| formula | symmetry | functional | result |
|---|---|---|---|
| Tm2NiSn6 | Cmmm, #65 | DFT-r2SCAN | ρ$_{a}$(300 K) 12 uOhm cm; b-axis resistivity at 300 K 46 uOhm cm; electrical resistivity along the c axis at 300 K 15 uOhm cm |
| AuCuBa$_{2}$ | Pmc2$_{1}$ | DFT-r2SCAN | ρ$_{a}$(300 K) 56 uOhm cm; b-axis resistivity at 300 K 73 uOhm cm; electrical resistivity along the c axis at 300 K 79 uOhm cm |
| calcium diantimonide | P2$_{1}$/m | PBEsol with spin–orbit coupling | ρ$_{a}$(300 K) 26 uOhm cm; b-axis resistivity at 300 K 130 uOhm cm; electrical resistivity along the c axis at 300 K 26 uOhm cm |
| SnPt$_{5}$P | P4/mmm | PBEsol with spin–orbit coupling | ρ$_{a}$(300 K) 43 uOhm cm; electrical resistivity along the c axis at 300 K 32 uOhm cm |
| In$_{5}$Hf$_{2}$ | P4/mbm | DFT-r2SCAN | ρ$_{a}$(300 K) 66 uOhm cm; electrical resistivity along the c axis at 300 K 15 uOhm cm |
| D022 Pd$_{3}$Ta | - | DFT-r2SCAN | ρ$_{a}$(300 K) 8.9 uOhm cm; electrical resistivity along the c axis at 300 K 12 uOhm cm |
| Cu$_{4}$Zr$_{3}$Ge$_{2}$ | P-62m | DFT-r2SCAN | ρ$_{a}$(300 K) 80 uOhm cm; electrical resistivity along the c axis at 300 K 73 uOhm cm |
| Nb8In | I4/mmm | DFT-r2SCAN | ρ$_{a}$(300 K) 91 uOhm cm; electrical resistivity along the c axis at 300 K 27 uOhm cm |